formula; case; method; remark; lattice thermal conductivity at 300 K (1e17 defects/cm³) [W/(m K)]; lattice thermal conductivity at 300 K (1e18 defects/cm³) [W/(m K)]; lattice thermal conductivity at 300 K (1e19 defects/cm³) [W/(m K)]; lattice thermal conductivity at 300 K (1e20 defects/cm³) [W/(m K)]
4H-SiC; substitutional Na on the Si site (Na_Si), 4H structure, k site of the Si sublattice, charge state 0, 2S = 3, directional average; PBEsol (partly with r2SCAN force constants) + T-matrix and Boltzmann transport; "the same calculation in r2SCAN missed its lab check; leaves out scattering by the defect's spin or reorientation; the change in the bonds probably reaches beyond the atoms calculated; from a small supercell, whose images affect the defect strongly"; 423; 403; 318; 167